Relaxed structures from a DFT study of Mn substituting for Si at the Σ3 (112)[1-10] symmetric tilt grain boundary in fluorite CoSi2

They can include metastable forms and reference structures, such as a clean host or a free molecule. Learned potentials proposed many of the starting structures, and made any amorphous part.

A periodic cell (Co66MnSi131, net moment 4.3 μB), relaxed in r2SCAN with the first 27 atoms held:
198
Lattice="11.276 0 0 0 9.2068 0 0 0 24.1439" pbc="T T T"
Si 0.94 2.665 0.966
Si 4.698 2.665 0.966
Si 8.457 2.665 0.966
Co 0.94 4.941 1.145
Co 4.698 4.941 1.145
Co 8.457 4.941 1.145
Si 0.94 7.253 1.174
Si 4.698 7.253 1.174
Si 8.457 7.253 1.174
Si 0.94 2.049 22.768
Si 4.698 2.049 22.768
Si 8.457 2.049 22.768
Si 0.94 6.707 22.861
Si 4.698 6.707 22.861
Si 8.457 6.707 22.861
Co 0.94 4.336 22.952
Co 4.698 4.336 22.952
Co 8.457 4.336 22.952
Si 2.819 5.311 23.992
Si 6.578 5.311 23.992
Si 10.336 5.311 23.992
Co 2.819 7.699 24.004
Co 6.578 7.699 24.004
Co 10.336 7.699 24.004
Si 2.819 0.884 24.141
Si 6.578 0.884 24.141
Si 10.336 0.884 24.141
Co 2.819 1.853 1.998
Co 6.578 1.853 1.998
Co 10.336 1.853 1.998
Si 2.818 8.724 2.094
Si 6.577 8.723 2.093
Si 10.336 8.723 2.093
Si 2.819 4.179 2.21
Si 6.577 4.179 2.208
Si 10.337 4.179 2.208
Si 0.939 1.132 3.185
Si 4.697 1.132 3.185
Si 8.456 1.132 3.187
Co 0.939 8.054 3.247
Co 4.697 8.054 3.247
Co 8.456 8.054 3.247
Si 0.941 5.717 3.268
Si 4.697 5.717 3.268
Si 8.457 5.718 3.268
Si 2.819 2.626 4.249
Si 6.579 2.628 4.247
Si 10.336 2.628 4.247
Co 6.577 4.943 4.347
Co 10.337 4.943 4.347
Si 2.818 7.251 4.349
Si 6.576 7.255 4.35
Si 10.335 7.254 4.35
Co 2.819 4.94 4.351
Co 0.939 1.883 5.341
Co 4.701 1.883 5.341
Co 8.458 1.884 5.345
Si 0.94 4.189 5.426
Si 4.699 4.189 5.426
Si 8.457 4.188 5.42
Si 0.943 8.784 5.42
Si 4.697 8.785 5.42
Si 8.457 8.785 5.419
Si 2.82 1.12 6.44
Si 6.577 1.119 6.437
Si 10.337 1.119 6.437
Si 2.819 5.715 6.519
Si 6.574 5.723 6.509
Si 10.34 5.723 6.509
Co 2.82 8.015 6.519
Co 6.577 8.021 6.52
Co 10.337 8.021 6.52
Si 0.935 2.666 7.518
Si 4.699 2.665 7.517
Si 8.455 2.665 7.517
Co 0.941 4.972 7.61
Co 4.698 4.972 7.609
Co 8.457 4.969 7.6
Si 0.939 7.267 7.621
Si 4.699 7.266 7.622
Si 8.457 7.263 7.616
Co 2.817 1.892 8.583
Co 6.58 1.894 8.601
Co 10.331 1.894 8.6
Si 2.819 4.178 8.727
Si 6.576 4.183 8.667
Si 10.337 4.183 8.666
Si 2.817 8.802 8.651
Si 6.574 8.798 8.653
Si 10.336 8.798 8.653
Si 8.456 1.115 9.619
Si 0.963 1.166 9.649
Si 4.673 1.166 9.649
Si 8.455 5.646 9.762
Si 0.936 5.679 9.762
Si 4.698 5.678 9.762
Co 8.454 8.049 9.846
Co 0.921 8.079 9.85
Co 4.711 8.078 9.85
Si 2.816 7.239 10.71
Si 6.578 7.165 10.702
Si 10.331 7.165 10.702
Si 6.598 2.506 10.776
Si 10.313 2.507 10.776
Mn 2.817 2.559 10.899
Co 6.579 4.875 10.878
Co 10.33 4.875 10.877
Co 2.817 5.019 10.888
Co 8.458 1.488 11.918
Si 0.907 3.871 11.903
Si 4.726 3.869 11.905
Si 8.455 3.886 11.934
Co 0.821 1.412 11.953
Co 4.816 1.412 11.953
Si 0.925 8.298 12.094
Si 4.708 8.299 12.094
Si 8.454 8.314 12.076
Si 2.816 6.481 13.04
Si 6.572 6.532 13.043
Si 10.334 6.532 13.043
Co 2.817 4.175 13.136
Si 2.818 1.853 13.191
Co 6.579 4.265 13.23
Co 10.333 4.266 13.23
Si 6.602 1.96 13.261
Si 10.31 1.962 13.261
Co 0.944 7.32 14.088
Co 4.688 7.32 14.088
Co 8.454 7.354 14.077
Si 0.915 0.451 14.185
Si 4.719 0.451 14.185
Si 8.456 0.476 14.175
Si 0.964 4.995 14.26
Si 4.671 4.994 14.26
Si 8.456 5.028 14.289
Co 2.817 1.134 15.299
Co 6.587 1.149 15.335
Co 10.324 1.15 15.335
Si 2.817 3.458 15.298
Si 6.577 3.484 15.348
Si 10.334 3.484 15.348
Si 2.817 8.052 15.265
Si 6.57 8.066 15.264
Si 10.34 8.066 15.264
Si 0.942 6.558 16.326
Si 4.693 6.558 16.326
Si 8.456 6.576 16.328
Si 0.943 1.937 16.415
Si 4.692 1.937 16.415
Si 8.455 1.953 16.434
Co 0.95 4.246 16.408
Co 4.685 4.246 16.408
Co 8.455 4.264 16.428
Co 2.817 7.311 17.429
Co 6.574 7.315 17.425
Co 10.338 7.315 17.425
Si 2.818 0.411 17.477
Si 6.576 0.413 17.497
Si 10.336 0.414 17.498
Si 2.817 5.01 17.49
Si 6.565 5.012 17.491
Si 10.345 5.013 17.491
Si 0.941 8.085 18.515
Si 4.694 8.084 18.514
Si 8.456 8.085 18.515
Co 0.943 1.18 18.59
Co 4.692 1.179 18.59
Co 8.456 1.18 18.599
Si 0.942 3.481 18.575
Si 4.695 3.481 18.575
Si 8.456 3.482 18.586
Si 2.819 6.543 19.604
Si 6.577 6.544 19.602
Si 10.337 6.545 19.602
Si 2.818 1.947 19.68
Si 6.573 1.946 19.68
Si 10.339 1.947 19.68
Co 2.819 4.239 19.674
Co 6.574 4.238 19.673
Co 10.339 4.239 19.672
Si 0.942 0.422 20.728
Si 4.698 0.422 20.728
Si 8.458 0.421 20.733
Si 0.94 5.027 20.737
Si 4.697 5.027 20.737
Si 8.457 5.026 20.736
Co 0.94 7.32 20.687
Co 4.7 7.32 20.687
Co 8.458 7.319 20.686
Si 2.821 8.096 21.716
Si 6.58 8.095 21.716
Si 10.337 8.095 21.716
Si 2.819 3.567 21.835
Si 6.577 3.568 21.835
Si 10.337 3.568 21.835
Co 2.819 1.169 21.911
Co 6.577 1.169 21.911
Co 10.338 1.169 21.911

A periodic cell (Co66MnSi131), relaxed in r2SCAN with the first 27 atoms held:
198
Lattice="11.276 0 0 0 9.2068 0 0 0 24.1439" pbc="T T T"
Si 0.94 2.665 0.966
Si 4.698 2.665 0.966
Si 8.457 2.665 0.966
Co 0.94 4.941 1.145
Co 4.698 4.941 1.145
Co 8.457 4.941 1.145
Si 0.94 7.253 1.174
Si 4.698 7.253 1.174
Si 8.457 7.253 1.174
Si 0.94 2.049 22.768
Si 4.698 2.049 22.768
Si 8.457 2.049 22.768
Si 0.94 6.707 22.861
Si 4.698 6.707 22.861
Si 8.457 6.707 22.861
Co 0.94 4.336 22.952
Co 4.698 4.336 22.952
Co 8.457 4.336 22.952
Si 2.819 5.311 23.992
Si 6.578 5.311 23.992
Si 10.336 5.311 23.992
Co 2.819 7.699 24.004
Co 6.578 7.699 24.004
Co 10.336 7.699 24.004
Si 2.819 0.884 24.141
Si 6.578 0.884 24.141
Si 10.336 0.884 24.141
Co 2.819 1.861 2.006
Co 6.576 1.858 2.006
Co 10.338 1.857 2.006
Si 2.818 8.732 2.091
Si 6.577 8.73 2.093
Si 10.336 8.73 2.092
Si 2.818 4.188 2.213
Si 6.577 4.186 2.208
Si 10.337 4.185 2.208
Si 0.942 1.153 3.211
Si 4.695 1.153 3.21
Si 8.456 1.151 3.201
Co 0.938 8.072 3.249
Co 4.698 8.072 3.249
Co 8.456 8.07 3.249
Si 0.94 5.737 3.261
Si 4.697 5.736 3.261
Si 8.457 5.736 3.262
Si 6.571 2.65 4.257
Si 2.819 2.654 4.26
Si 10.343 2.65 4.258
Co 2.818 4.971 4.347
Co 6.576 4.968 4.339
Co 10.337 4.968 4.338
Si 2.817 7.281 4.347
Si 6.576 7.285 4.357
Si 10.335 7.285 4.356
Co 0.949 1.921 5.379
Co 4.689 1.92 5.379
Co 8.457 1.922 5.361
Si 0.939 4.218 5.421
Si 4.698 4.218 5.421
Si 8.457 4.221 5.41
Si 0.937 8.826 5.416
Si 4.703 8.825 5.416
Si 8.458 8.824 5.418
Si 2.819 1.183 6.517
Si 6.575 1.164 6.461
Si 10.339 1.165 6.461
Si 2.82 5.772 6.501
Si 6.575 5.771 6.492
Si 10.339 5.771 6.491
Co 2.819 8.08 6.507
Co 6.58 8.07 6.531
Co 10.335 8.071 6.531
Si 8.455 2.719 7.527
Si 0.959 2.707 7.565
Si 4.677 2.707 7.564
Co 0.931 5.012 7.58
Co 4.707 5.011 7.58
Co 8.457 5.029 7.569
Si 0.947 7.321 7.604
Si 4.69 7.32 7.603
Si 8.457 7.335 7.62
Co 6.568 1.936 8.633
Co 10.342 1.937 8.634
Co 2.818 1.97 8.718
Si 6.588 4.242 8.652
Si 10.325 4.243 8.652
Si 2.818 4.283 8.662
Si 2.818 8.844 8.655
Si 6.541 8.835 8.68
Si 10.371 8.835 8.68
Si 8.455 1.181 9.609
Si 0.883 5.776 9.71
Si 4.753 5.775 9.709
Si 8.456 5.806 9.686
Si 0.885 1.209 9.787
Si 4.751 1.208 9.788
Co 0.971 8.073 9.831
Co 4.665 8.072 9.831
Co 8.456 8.149 9.879
Si 6.535 7.26 10.748
Si 10.377 7.261 10.749
Si 6.623 2.602 10.806
Si 10.289 2.603 10.805
Si 2.817 2.852 10.825
Co 6.701 4.961 10.848
Co 10.21 4.961 10.849
Co 2.817 5.193 10.838
Mn 2.819 0.517 10.923
Si 0.93 4.267 11.7
Si 4.705 4.268 11.699
Co 8.457 1.368 11.904
Co 0.885 2.05 12.015
Co 4.749 2.052 12.016
Si 8.456 3.807 11.975
Si 1.39 8.281 12.034
Si 4.237 8.273 12.033
Si 8.456 8.269 12.117
Si 2.817 6.308 13.001
Si 6.585 6.41 13.038
Si 10.325 6.412 13.038
Si 2.817 1.623 13.136
Co 2.818 3.971 13.061
Co 6.458 4.101 13.134
Co 10.452 4.103 13.136
Si 6.658 1.815 13.234
Si 10.252 1.817 13.235
Co 0.964 7.288 14.018
Co 4.67 7.286 14.019
Co 8.454 7.228 14.082
Si 0.883 0.398 14.179
Si 4.751 0.398 14.177
Si 8.456 0.351 14.209
Si 8.455 4.917 14.222
Si 0.988 4.956 14.253
Si 4.647 4.955 14.253
Si 6.559 7.977 15.24
Si 10.352 7.976 15.239
Co 2.818 1.048 15.281
Co 6.597 1.069 15.329
Co 10.315 1.07 15.329
Si 2.817 3.377 15.287
Si 6.573 3.405 15.312
Si 10.337 3.406 15.313
Si 2.818 7.979 15.263
Si 0.938 6.507 16.301
Si 4.699 6.506 16.301
Si 8.456 6.499 16.323
Si 0.945 1.868 16.399
Si 4.691 1.867 16.399
Si 8.455 1.885 16.429
Co 0.955 4.188 16.369
Co 4.68 4.188 16.369
Co 8.455 4.192 16.365
Co 2.818 7.25 17.412
Co 6.572 7.257 17.411
Co 10.34 7.258 17.41
Si 2.819 0.358 17.473
Si 6.58 0.358 17.497
Si 10.334 0.359 17.497
Si 2.817 4.949 17.478
Si 6.57 4.949 17.462
Si 10.339 4.95 17.462
Si 0.942 8.039 18.501
Si 4.693 8.038 18.501
Si 8.456 8.037 18.5
Co 0.942 1.138 18.581
Co 4.696 1.138 18.581
Co 8.457 1.139 18.598
Si 0.941 3.444 18.554
Si 4.697 3.443 18.554
Si 8.456 3.448 18.553
Si 2.82 6.509 19.596
Si 6.578 6.508 19.593
Si 10.337 6.509 19.592
Si 2.818 1.914 19.67
Si 6.574 1.914 19.672
Si 10.338 1.914 19.673
Co 2.818 4.205 19.664
Co 6.576 4.204 19.658
Co 10.337 4.205 19.657
Si 0.942 0.402 20.728
Si 4.698 0.402 20.728
Si 8.458 0.399 20.735
Si 0.938 5.001 20.723
Si 4.699 5.001 20.723
Si 8.457 4.999 20.722
Co 0.941 7.296 20.678
Co 4.7 7.297 20.678
Co 8.458 7.293 20.678
Si 2.821 8.08 21.707
Si 6.58 8.078 21.708
Si 10.337 8.078 21.707
Si 2.819 3.555 21.832
Si 6.577 3.556 21.83
Si 10.336 3.557 21.829
Co 2.819 1.156 21.911
Co 6.577 1.156 21.913
Co 10.338 1.156 21.913

A periodic cell (Co66MnSi131, net moment 3.2 μB), relaxed in r2SCAN with the first 27 atoms held:
198
Lattice="11.276 0 0 0 9.2068 0 0 0 24.1439" pbc="T T T"
Si 0.94 2.665 0.966
Si 4.698 2.665 0.966
Si 8.457 2.665 0.966
Co 0.94 4.941 1.145
Co 4.698 4.941 1.145
Co 8.457 4.941 1.145
Si 0.94 7.253 1.174
Si 4.698 7.253 1.174
Si 8.457 7.253 1.174
Si 0.94 2.049 22.768
Si 4.698 2.049 22.768
Si 8.457 2.049 22.768
Si 0.94 6.707 22.861
Si 4.698 6.707 22.861
Si 8.457 6.707 22.861
Co 0.94 4.336 22.952
Co 4.698 4.336 22.952
Co 8.457 4.336 22.952
Si 2.819 5.311 23.992
Si 6.578 5.311 23.992
Si 10.336 5.311 23.992
Co 2.819 7.699 24.004
Co 6.578 7.699 24.004
Co 10.336 7.699 24.004
Si 2.819 0.884 24.141
Si 6.578 0.884 24.141
Si 10.336 0.884 24.141
Co 2.819 1.851 2.001
Co 6.578 1.851 2.001
Co 10.337 1.851 2.001
Si 2.818 8.723 2.092
Si 6.577 8.722 2.092
Si 10.336 8.723 2.092
Si 2.819 4.175 2.208
Si 6.578 4.175 2.207
Si 10.337 4.175 2.208
Si 0.939 1.13 3.193
Si 4.697 1.13 3.192
Si 8.456 1.13 3.192
Co 0.939 8.051 3.245
Co 4.697 8.051 3.245
Co 8.456 8.051 3.245
Si 0.939 5.714 3.267
Si 4.698 5.714 3.267
Si 8.457 5.714 3.267
Si 2.819 2.621 4.254
Si 6.578 2.622 4.253
Si 10.337 2.621 4.254
Co 2.819 4.936 4.346
Co 6.577 4.937 4.346
Co 10.336 4.936 4.345
Si 2.818 7.246 4.342
Si 6.577 7.248 4.343
Si 10.335 7.246 4.342
Co 0.94 1.877 5.357
Co 4.699 1.877 5.355
Co 8.457 1.877 5.355
Si 0.94 4.176 5.42
Si 4.699 4.177 5.419
Si 8.457 4.177 5.419
Si 0.94 8.78 5.416
Si 4.7 8.78 5.414
Si 8.457 8.78 5.415
Si 2.82 1.11 6.451
Si 6.577 1.111 6.451
Si 10.335 1.11 6.451
Si 2.818 5.711 6.509
Si 6.577 5.712 6.508
Si 10.337 5.711 6.508
Co 2.82 8.013 6.507
Co 6.578 8.014 6.51
Co 10.335 8.013 6.507
Si 0.938 2.64 7.543
Si 4.697 2.644 7.537
Si 8.454 2.643 7.537
Co 0.94 4.946 7.598
Co 4.698 4.95 7.596
Co 8.457 4.95 7.596
Si 0.939 7.244 7.591
Si 4.697 7.247 7.596
Si 8.457 7.247 7.597
Co 2.821 1.874 8.627
Co 6.576 1.875 8.628
Co 10.331 1.874 8.627
Si 2.816 8.775 8.649
Si 6.575 8.777 8.648
Si 10.335 8.775 8.648
Si 2.819 4.17 8.669
Si 6.577 4.171 8.667
Si 10.336 4.17 8.669
Si 0.939 1.091 9.676
Si 4.696 1.1 9.675
Si 8.457 1.1 9.674
Si 0.938 5.636 9.757
Si 4.699 5.645 9.751
Si 8.452 5.645 9.751
Co 0.937 8.01 9.801
Co 4.697 8.022 9.812
Co 8.452 8.022 9.813
Si 2.812 7.173 10.69
Si 6.575 7.168 10.687
Si 10.338 7.173 10.69
Si 2.823 2.516 10.797
Si 6.576 2.51 10.795
Si 10.329 2.516 10.797
Co 2.829 4.888 10.875
Co 6.575 4.883 10.874
Co 10.322 4.888 10.875
Co 0.939 1.608 11.917
Si 4.706 3.931 11.896
Si 8.446 3.931 11.896
Si 0.938 3.953 11.875
Co 4.704 1.551 11.961
Co 8.451 1.551 11.96
Si 0.939 8.374 12.042
Si 4.687 8.367 12.043
Si 8.463 8.366 12.044
Si 2.823 6.525 13.021
Si 10.326 6.525 13.021
Si 6.574 6.551 13.024
Co 2.825 4.237 13.201
Co 10.329 4.236 13.201
Co 6.577 4.27 13.214
Si 2.81 1.917 13.257
Si 10.342 1.916 13.258
Si 6.577 1.96 13.262
Mn 0.938 0.471 14.145
Co 0.936 7.276 14.056
Co 4.696 7.364 14.051
Co 8.453 7.363 14.051
Si 4.707 0.485 14.169
Si 8.444 0.485 14.17
Si 0.939 4.994 14.269
Si 4.695 5.041 14.272
Si 8.458 5.041 14.272
Si 2.794 8.083 15.24
Si 6.576 8.082 15.247
Si 10.357 8.083 15.24
Co 6.576 1.162 15.332
Si 2.83 3.494 15.342
Si 6.576 3.502 15.339
Si 10.322 3.494 15.343
Co 2.863 1.17 15.361
Co 10.289 1.169 15.362
Si 0.938 6.562 16.318
Si 4.692 6.601 16.307
Si 8.459 6.601 16.307
Si 0.938 1.931 16.403
Si 4.711 1.974 16.438
Si 8.441 1.974 16.438
Co 0.938 4.247 16.413
Co 4.702 4.289 16.418
Co 8.451 4.289 16.417
Co 2.815 7.33 17.418
Co 6.576 7.337 17.412
Co 10.338 7.33 17.418
Si 2.827 0.426 17.514
Si 6.577 0.431 17.499
Si 10.326 0.426 17.514
Si 2.813 5.027 17.489
Si 6.577 5.039 17.496
Si 10.34 5.027 17.489
Si 0.939 8.092 18.515
Si 4.696 8.098 18.515
Si 8.457 8.098 18.515
Co 0.939 1.187 18.599
Co 4.704 1.197 18.605
Co 8.448 1.198 18.605
Si 0.939 3.485 18.577
Si 4.696 3.499 18.578
Si 8.458 3.499 18.578
Si 2.818 6.555 19.596
Si 6.578 6.561 19.596
Si 10.337 6.555 19.596
Si 2.817 1.956 19.686
Si 6.576 1.964 19.693
Si 10.335 1.957 19.686
Co 2.817 4.248 19.672
Co 10.338 4.248 19.672
Co 6.577 4.254 19.674
Si 0.94 0.427 20.732
Si 4.7 0.427 20.734
Si 8.457 0.427 20.735
Si 0.94 5.033 20.736
Si 4.696 5.034 20.738
Si 8.458 5.034 20.738
Co 0.941 7.325 20.685
Co 4.7 7.325 20.684
Co 8.458 7.325 20.685
Si 2.821 8.098 21.715
Si 6.579 8.098 21.717
Si 10.338 8.098 21.715
Si 2.819 3.572 21.834
Si 6.578 3.573 21.835
Si 10.337 3.572 21.834
Co 2.82 1.172 21.912
Co 6.578 1.172 21.914
Co 10.336 1.172 21.912

A periodic cell (Co66MnSi131, net moment 3.2 μB), relaxed in r2SCAN with the first 27 atoms held:
198
Lattice="11.276 0 0 0 9.2068 0 0 0 24.1439" pbc="T T T"
Si 0.94 2.665 0.966
Si 4.698 2.665 0.966
Si 8.457 2.665 0.966
Co 0.94 4.941 1.145
Co 4.698 4.941 1.145
Co 8.457 4.941 1.145
Si 0.94 7.253 1.174
Si 4.698 7.253 1.174
Si 8.457 7.253 1.174
Si 0.94 2.049 22.768
Si 4.698 2.049 22.768
Si 8.457 2.049 22.768
Si 0.94 6.707 22.861
Si 4.698 6.707 22.861
Si 8.457 6.707 22.861
Co 0.94 4.336 22.952
Co 4.698 4.336 22.952
Co 8.457 4.336 22.952
Si 2.819 5.311 23.992
Si 6.578 5.311 23.992
Si 10.336 5.311 23.992
Co 2.819 7.699 24.004
Co 6.578 7.699 24.004
Co 10.336 7.699 24.004
Si 2.819 0.884 24.141
Si 6.578 0.884 24.141
Si 10.336 0.884 24.141
Co 2.818 1.848 2.003
Co 6.576 1.848 2.003
Co 10.336 1.845 2.004
Si 2.818 8.72 2.094
Si 6.575 8.719 2.094
Si 10.334 8.717 2.094
Si 2.819 4.17 2.212
Si 6.577 4.171 2.212
Si 10.336 4.168 2.209
Si 0.939 1.121 3.196
Si 4.694 1.123 3.2
Si 8.452 1.122 3.197
Co 0.937 8.043 3.247
Co 4.696 8.044 3.248
Co 8.452 8.043 3.246
Si 0.936 5.703 3.27
Si 4.695 5.705 3.271
Si 8.453 5.703 3.271
Si 2.816 2.608 4.262
Si 6.569 2.608 4.263
Si 10.331 2.604 4.263
Co 10.332 4.918 4.349
Si 2.816 7.232 4.342
Si 6.573 7.234 4.346
Si 10.331 7.229 4.337
Co 2.816 4.924 4.352
Co 6.573 4.923 4.354
Co 0.939 1.855 5.364
Co 4.69 1.861 5.371
Co 8.445 1.857 5.366
Si 0.936 4.153 5.423
Si 4.692 4.16 5.432
Si 8.452 4.155 5.425
Si 0.934 8.76 5.421
Si 4.696 8.764 5.422
Si 8.447 8.76 5.419
Si 2.813 1.09 6.48
Si 6.565 1.092 6.475
Si 10.33 1.081 6.45
Si 2.815 5.683 6.522
Si 6.567 5.687 6.522
Si 10.331 5.68 6.516
Co 2.816 7.991 6.505
Co 6.572 7.991 6.515
Co 10.325 7.981 6.501
Si 0.936 2.599 7.56
Si 4.675 2.607 7.567
Si 8.432 2.608 7.554
Co 0.934 4.902 7.606
Co 4.692 4.913 7.616
Co 8.448 4.916 7.606
Si 0.934 7.204 7.571
Si 4.69 7.214 7.593
Si 8.449 7.216 7.6
Co 10.325 1.827 8.628
Si 10.329 8.736 8.642
Co 2.807 1.843 8.676
Co 6.542 1.839 8.671
Si 2.814 4.133 8.707
Si 6.572 4.139 8.693
Si 10.325 4.131 8.674
Si 2.812 8.746 8.651
Si 6.56 8.745 8.659
Si 0.931 1.04 9.727
Si 8.437 1.065 9.666
Si 4.667 1.056 9.775
Si 0.93 5.606 9.757
Si 4.697 5.611 9.772
Si 8.449 5.614 9.762
Co 0.927 7.946 9.762
Co 4.69 7.969 9.798
Co 8.451 7.99 9.814
Si 10.331 7.133 10.695
Si 2.805 7.154 10.697
Si 6.562 7.15 10.7
Si 6.528 2.479 10.837
Si 10.323 2.468 10.763
Si 2.793 2.485 10.886
Co 10.316 4.838 10.889
Co 2.811 4.885 10.907
Co 6.59 4.862 10.901
Si 0.926 3.916 11.846
Co 8.395 1.498 11.939
Si 4.695 3.952 11.897
Co 0.898 1.58 11.983
Co 4.611 1.619 12.05
Si 8.488 3.873 11.962
Si 8.422 8.347 12.045
Si 0.954 8.419 11.962
Si 4.629 8.438 12.016
Si 2.848 6.422 13.014
Si 10.329 6.537 13.032
Si 6.581 6.551 13.035
Si 10.195 1.926 13.179
Co 2.82 4.106 13.232
Co 6.58 4.261 13.225
Si 6.561 1.945 13.273
Co 10.389 4.266 13.291
Co 0.967 7.376 14.01
Co 4.687 7.354 14.037
Si 0.977 0.4 14.104
Co 8.465 7.376 14.069
Si 4.695 0.481 14.179
Si 8.452 0.481 14.186
Mn 0.958 2.782 14.203
Si 0.99 5.186 14.245
Si 4.7 5.045 14.27
Si 8.453 5.06 14.28
Co 2.8 1.288 15.201
Si 2.833 8.15 15.21
Si 6.56 8.087 15.24
Si 10.361 8.116 15.233
Co 6.596 1.16 15.342
Co 10.389 1.223 15.292
Si 2.943 3.55 15.411
Si 6.585 3.505 15.35
Si 10.225 3.55 15.417
Co 0.945 4.262 16.345
Si 0.948 6.61 16.308
Si 4.706 6.621 16.305
Si 8.455 6.614 16.322
Si 4.711 1.981 16.407
Si 8.461 1.971 16.428
Co 4.736 4.319 16.443
Co 8.428 4.302 16.449
Si 0.943 1.946 16.515
Si 2.833 0.466 17.403
Co 2.818 7.377 17.38
Co 6.578 7.363 17.42
Co 10.351 7.351 17.401
Si 6.581 0.446 17.508
Si 10.34 0.44 17.476
Si 2.812 5.063 17.485
Si 6.582 5.066 17.523
Si 10.351 5.053 17.492
Si 0.948 8.111 18.515
Si 4.692 8.117 18.511
Si 8.467 8.108 18.512
Co 0.962 1.199 18.597
Co 4.684 1.213 18.571
Co 8.47 1.206 18.591
Si 0.946 3.525 18.56
Si 4.708 3.516 18.587
Si 8.454 3.509 18.597
Si 2.822 6.582 19.575
Si 6.58 6.572 19.601
Si 10.341 6.572 19.59
Si 2.824 1.973 19.689
Si 6.576 1.967 19.676
Si 10.352 1.964 19.684
Co 2.815 4.272 19.659
Co 6.58 4.262 19.691
Co 10.35 4.261 19.663
Si 0.945 0.434 20.73
Si 4.697 0.44 20.714
Si 8.462 0.435 20.727
Si 0.943 5.044 20.742
Si 4.695 5.045 20.74
Si 8.467 5.041 20.74
Co 0.944 7.33 20.68
Co 4.699 7.335 20.68
Co 8.462 7.334 20.683
Si 2.822 8.104 21.713
Si 6.581 8.105 21.716
Si 10.341 8.104 21.716
Si 2.82 3.578 21.826
Si 6.579 3.575 21.84
Si 10.338 3.576 21.829
Co 2.821 1.176 21.913
Co 6.577 1.178 21.905
Co 10.338 1.177 21.91
